Simulation summary

compound; space group; case; theory; lattice thermal conductivity (κ_xx + κ_yy + κ_zz)/3 at 80 K (r2SCAN, BTE) [W/(m·K)]; minimum principal component of κ_ph(80 K) from the BTE at the r²SCAN level [W/(m·K)]; r2SCAN Boltzmann-transport lattice thermal conductivity anisotropy (highest/lowest direction) at 80 K; mean relative spectral width of the phonon modes at 80 K from Boltzmann transport theory at the r²SCAN level [%]; fractional contribution of intermode tunnelling to κ_ph at T = 80 K from the phonon Boltzmann equation in r2SCAN [%]
VNa3OS3; Pnma; temperature: 80; Boltzmann equation in r²SCAN+rVV10; 7.44; 4.77; 2.10; 1.04; 1.57